DFT results

crystal	case	method	remark	result
Na–Rh pair (neutral atoms, isolated)	lowest-energy state found, with respect to the isolated atoms	scalar-relativistic r²SCAN	not checked against measurements	potential energy of interaction with the atoms 0.2 Å apart 9176.8 eV; potential energy of interaction with the atoms 0.25 Å apart 5639.5 eV; potential energy of interaction with the atoms 0.3 Å apart 3677.7 eV; potential energy of interaction with the atoms 0.35 Å apart 2533.3 eV; potential energy of interaction with the atoms 0.4 Å apart 1820.2 eV; potential energy of interaction with the atoms 0.45 Å apart 1327.3 eV
polar orthorhombic (Pca21) HfO2 with Ca on 3.12% of the cation sites and compensating vacancies on 1.56% of the O sites	(001) film at +2% biaxial strain, one quasi-random Hf31CaO63 cell, single domain, axis 1 the long one and 3 along the polarization as counted from fluorite	r²SCAN+rVV10	not checked against measurements	e33 -1.95 C m⁻²; e31 -2.75 C m⁻²; e32 -1.80 C m⁻²; e15 -0.54 C m⁻²; e24 0.39 C m⁻²